Task: estimate the r2SCAN+rVV10 result for the band of the antisymmetric deformation of CH3 bonded to C (mixed with the scissor of CH2 bonded to C and N; 7 modes per cell) at the reacting site after the step Si-H* + Hf(NEtMe)4 → Si-Hf(NEtMe)3* + HNEtMe on Si(111) with 100% of its topmost atoms present as Si–H (one H each) (slab model with a cell area of 1.2 nm²) (remark: the product may have lower forms).
Answer: mean harmonic wavenumber weighted by IR intensity 1473 cm-1 and harmonic wavenumber with deuterium substituted for hydrogen 1062 cm-1

Q: What does rev-vdW-DF2 give for the band of the umbrella of CH3 bonded to N (2 modes per cell) at the reacting site after the step O-H* + O-Hf(C5H5)(NMe2)2* → (O)2Hf(C5H5)(NMe2)* + HNMe2 (earlier: HfCp(NMe2)3 binds at O-H and loses NMe2 as HNMe2) on amorphous SiO2 with a surface OH density of 4.1 nm⁻² (slab model with a cell area of 1.5 nm²) (remark: such values missed their lab check in r2SCAN+rVV10; one small patch, and a learned potential made the glass; the product may have lower forms)?
A: The mean harmonic wavenumber weighted by IR intensity is 1411 cm-1.

Q: What does r2SCAN+rVV10 give for a gain peak (mostly the scissor of NH2 bonded to Hf and Si; the lower in wavenumber of 2 such) in the infrared difference spectrum (after less before, reacting groups only, field normal to the surface, 20 cm-1 line width) of the step N-H* + Hf(OMe)4 → N-Hf(OMe)3* + MeOH on β-Si3N4(0001) with 6.0 NH2 and 6.0 NH per nm² (1.5 nm² cell) (remark: such values missed their lab check in r2SCAN+rVV10; the product may have lower forms)?
A: The harmonic vibrational wavenumber ν̃ is 1554 cm-1.

Q: What does rev-vdW-DF2 give for the band of the Si-O stretch of O bonded to Hf and Si (mixed with the skeletal bend at Si bonded to three C and O; bend of OH bonded to two Hf; one mode per cell) at the reacting site after the step O-H* + SiMe3Cl → O-SiMe3* + HCl on OH-covered monoclinic HfO2(-111) (2.3 terminal OH nm⁻², 2.3 bridging OH nm⁻²) (slab model with a cell area of 1.3 nm²) (remark: such values missed their lab check in r2SCAN+rVV10; the product may have lower forms)?
A: The harmonic vibrational wavenumber ν̃ is 919 cm-1.

Task: estimate the DFT-PBEsol result for the band of the antisymmetric deformation of CH3 bonded to O (mixed with the antisymmetric deformation of CH3 bonded to C; 2 modes per cell) at the reacting site after the step O-H* + Hf(MeCp)2Me(OMe) → O-Hf(MeCp)2(OMe)* + CH4 on hydroxylated α-Al2O3(0001), with 15.3 bridging OH per nm² (1.4 nm² cell) (remark: such values missed their lab check in r2SCAN+rVV10; the product may have lower forms).
Answer: mean harmonic wavenumber weighted by IR intensity 1417 cm-1

Q: What does ωB97X-D3(BJ) give for gaseous PtOF⁻ (triplet, anion of: fluorooxoplatinum)?
A: The ω_1 (harmonic, 4 modes in ascending order) is 190 cm-1, the ω_2 (harmonic, 4 modes in ascending order) is 191 cm-1, the ω_3 (harmonic, 4 modes in ascending order) is 538 cm-1 and the ω_4 (harmonic, 4 modes in ascending order) is 889 cm-1.